Computed values

transition-state theory on HSE06-D3(BJ)//r2SCAN+rVV10 with a CCSD(T) cluster correction run on 2×1-reconstructed Si(001), otherwise Br-terminated, reaction SiH4(g) → SiH3* + H* (dissociative adsorption) at the two atoms of one dimer (bare Si and bare Si), slab model with a 2.36 nm² lateral cell (remark: r2SCAN+rVV10 missed its lab check on barriers) finished: decadic logarithm of the rate per available site in 1/s, from the gas phase over the barrier, at 1 Torr and 400 °C = 3.5, decadic logarithm of the rate per available site in 1/s, from the gas phase over the barrier, at 1 Torr and 600 °C = 3.3, decadic logarithm of the rate per available site in 1/s, from the gas phase over the barrier, at 1 Torr and 800 °C = 3.3, decadic logarithm of the rate per available site in 1/s, from the gas phase over the barrier, at 1 Torr and 1000 °C = 3.3, log10 of the rate constant in s⁻¹ from the adsorbed state at 400 °C = 9.8, log10 of the rate constant in s⁻¹ from the adsorbed state at 600 °C = 10.4